Q: What does r²SCAN+rVV10 give for wurtzite GaN with 8.33% Yb on the cation sublattice (zero pressure, one Ga44Yb4N48 SQS) (remark: not checked against measurements)?
A: The cell length a is 3.224 Å and the unit-cell edge c is 5.205 Å.